First-principles data

## Fe5Sn (P-3m1, No. 164)
r2SCAN results
bulk modulus: 148 GPa

## GeHfPd5 (P4/mmm, No. 123)
r2SCAN results
bulk modulus: 177 GPa

## CoSc2 (I4/mcm, No. 140)
r2SCAN results
bulk modulus: 75 GPa

## InBr (Cmcm)
r2SCAN+rVV10 results
bulk modulus: 21 GPa

## CoCu7Lu24O48 (P-1, No. 2)
r2SCAN+U results
bulk modulus: 167 GPa

## CaCu2O2 (I41/amd)
r2SCAN results
bulk modulus: 92 GPa

## BaHf4Se8 (R-3m, No. 166)
r2SCAN results
bulk modulus: 36 GPa

## CdSe4Zn3 (I-42m, No. 121)
r2SCAN results
bulk modulus: 61 GPa